formula	functional	remark	result
a-SiO2/largely crystalline HfO2 stack with a dipole layer of BeO_x	r²SCAN	a learned potential made the glass	shift in threshold voltage 0.151 V
a-SiO2/largely crystalline HfO2 with an oxide layer holding 10.9×10¹⁴ W cations per cm²	r²SCAN	a learned potential made the glass; this method failed its lab check	shift in threshold voltage -0.392 V; added thickness 6.524 angstrom